At the r2SCAN level, a Br-on-Se substitution in tetragonal Cu₂InBSe₄ in I-4 (1 in 20) shows a net spin magnetic moment per cell of 0.926 μB and a largest on-site spin moment of 0.307 μB.